Calculated properties

wurtzite Al0.75Sc0.25N with B on 8.33% of the cation sites, (0001) film at -3% biaxial strain, one quasi-random Al32Sc12B4N48 cell, single domain; r2SCAN+rVV10 (remark: this method missed its lab check); d33,eff of a clamped film along the film normal: 4.66 pm/V